GeSi$_3$ (No. 115), interstitial platinum, an ordered alloy; HSE06 (remark: this charge state isn't settled); d$_{min}$(Pt–Si), q = +1 2.34 Å; d$_{min}$(Pt–Si), q = 0 2.35 Å